DFT results

Task: estimate the r²SCAN result for CoMgSi in P4/nmm.
Answer: unscreened Drude plasma frequency ħω_p 4.94 eV, smallest principal value of unscreened ħω_p 4.77 eV, lowest-energy plasmon 17.98 eV, LSPR quality factor −ε′/ε″ (λ = 633 nm) 0.19, solar absorptance of an opaque sample 45 % and light transmittance τ$_{v}$ of a 10 nm layer 36 %

Q: What does r²SCAN give for CoTi$_{6}$Zn$_{5}$ in Immm?
A: The formation energy per atom is -0.25 eV atom⁻¹.

Q: What does r²SCAN+rVV10 give for FrMnCmSe$_{3}$ in Cmcm?
A: The per-atom electron population of the occupied Mn(3d) states is 5.4, the Mn 3d-band center vs. VBM (occupied states) is -2.53 eV, the number of electrons in occupied 6d states per curium atom is 2.0, the number of electrons in occupied 5f states per curium atom is 7.2, the occupied Cm 5f band center relative to the VBM is -2.56 eV and the per-atom electron population of the occupied Se(4p) states is 4.8.

Q: What does r²SCAN with spin–orbit coupling give for K3Y2SbTe6 in C2/m?
A: The energy separation of the spin-split valence bands is 0.00 meV, the k-linear spin-splitting coefficient of the valence band is 0.00 eV Å, the spin-orbit-induced spin splitting in the conduction band is 0.00 meV and the spin-splitting coefficient α for conduction electrons is 0.00 eV Å.

Q: What does r²SCAN give for In$_{3}$TaTi$_{4}$ in I4/mmm?
A: The second-order elastic constant C$_{11}$ is 213 GPa, the second-order elastic constant C$_{12}$ is 37.5 GPa, the second-order elastic constant C$_{13}$ is 109 GPa, the second-order elastic constant C$_{33}$ is 139 GPa, the second-order elastic constant C$_{44}$ is 93.0 GPa and the second-order elastic constant C$_{66}$ is 30.7 GPa.

Q: What does r²SCAN+U give for FeGa$_{2}$O$_{6}$V in C2/c?
A: The per-atom electron population of the occupied Fe(3d) states is 6.2, the Fe 3d-band center vs. VBM (occupied states) is -3.47 eV, the per-atom electron population of the occupied Ga(4s) states is 0.5, the Ga 4s-band center vs. VBM (occupied states) is -7.60 eV, the per-atom electron population of the occupied Ga(4p) states is 0.7 and the Ga 4p-band center vs. VBM (occupied states) is -5.50 eV.

Task: estimate the r²SCAN result for BeS in R3m.
Answer: VB1–VB2 splitting 0.00 eV

Task: estimate the r²SCAN result for AgBa$_{2}$CuF$_{2}$S$_{2}$ in P$\bar{4}$m2.
Answer: electric field gradient V$_{zz}$ at Cu 0.63 ×10²¹ V/m², Cu quadrupolar asymmetry parameter η$_{Q}$ 0.00, modulus of the copper nuclear quadrupole coupling e²Qq/h 3.35 MHz, highest Cu NQR frequency 1.68 MHz, electric field gradient V$_{zz}$ at S -0.97 ×10²¹ V/m² and S quadrupolar asymmetry parameter η$_{Q}$ 0.66